formula; symmetry; case; functional; remark; result
Sr4GeSeBr2; P2/m, monoclinic; on the lattice of Sr4GeSeI2; PBEsol; -; "reflectance at 589 nm 27.61 %; real part of the complex refractive index at 589 nm 2.632; absorption index k at 589 nm 1.163; real part of the complex refractive index at 193 nm 1.892; absorption index k at 193 nm 1.462"
B11 TiAu; -; +1.5% biaxial strain in the (110) plane; r2SCAN+rVV10; -; "reflectance at 589 nm 58.14 %; real part of the complex refractive index at 589 nm 3.340; absorption index k at 589 nm 3.616; real part of the complex refractive index at 193 nm 1.360; absorption index k at 193 nm 2.244"
TiSnS2Te2; P-3m1, trigonal; -; rev-vdW-DF2; doubtful: it relaxed to a cell whose proportions differ from the given one's by over 8%; "reflectance at 589 nm 43.93 %; real part of the complex refractive index at 589 nm 2.713; absorption index k at 589 nm 2.360; real part of the complex refractive index at 193 nm 0.710; absorption index k at 193 nm 1.946"
Ta3W2Mo3; Pmmm, orthorhombic; +2% biaxial strain in the (001) plane, other dimensions held; PBEsol; -; "reflectance at 589 nm 51.62 %; real part of the complex refractive index at 589 nm 3.150; absorption index k at 589 nm 2.970; real part of the complex refractive index at 193 nm 0.957; absorption index k at 193 nm 2.796"
PdPt3Sn8; Pm-3m; -; AM05; -; "reflectance at 589 nm 60.24 %; absorption index k at 589 nm 3.751; absorption index k at 193 nm 2.214"
HgGeSe; P2_1/m, monoclinic; -; MGGAC; -; "reflectance at 589 nm 58.49 %; absorption index k at 589 nm 3.660; real part of the complex refractive index at 193 nm 0.972; absorption index k at 193 nm 1.744"
TaSiCSn; Pmm2, orthorhombic; on the lattice of PbSiCSn; PBEsol; -; "reflectance at 589 nm 39.48 %; real part of the complex refractive index at 589 nm 2.939; absorption index k at 589 nm 1.977; real part of the complex refractive index at 193 nm 1.357; absorption index k at 193 nm 2.175"
VTi2Si3C6; P3m1, trigonal; -1% uniaxial strain along [11-20]; PBEsol; -; "reflectance at 589 nm 42.25 %; real part of the complex refractive index at 589 nm 4.175; absorption index k at 589 nm 1.462; real part of the complex refractive index at 193 nm 1.942; absorption index k at 193 nm 1.664"
Zr3NbTi2Ge4; Amm2, orthorhombic; -; r2SCAN; -; "reflectance at 589 nm 49.32 %; real part of the complex refractive index at 589 nm 3.468; absorption index k at 589 nm 2.722; real part of the complex refractive index at 193 nm 2.163; absorption index k at 193 nm 2.574"
Ba2Cu2PAs; P-6m2; -; PBEsol; -; "reflectance at 589 nm 40.61 %; real part of the complex refractive index at 589 nm 3.274; absorption index k at 589 nm 1.945; absorption index k at 193 nm 1.695"
Rh4CuAl5; P4/mmm, tetragonal; -; PBEsol; -; "reflectance at 589 nm 55.18 %; real part of the complex refractive index at 589 nm 2.310; absorption index k at 589 nm 3.108; real part of the complex refractive index at 193 nm 1.903; absorption index k at 193 nm 1.856"
CePtSi; I4_1md, tetragonal; at 4.5 GPa; r2SCAN; -; "reflectance at 589 nm 55.89 %; real part of the complex refractive index at 589 nm 2.499; absorption index k at 589 nm 3.228; real part of the complex refractive index at 193 nm 1.634; absorption index k at 193 nm 2.077"